First-principles data

According to rev-vdW-DF2, MoW3O8F8 (Imm2) has a mixing enthalpy with respect to Cmcm WO2F2 and Cmcm MoO2F2 of 3.327 meV/atom.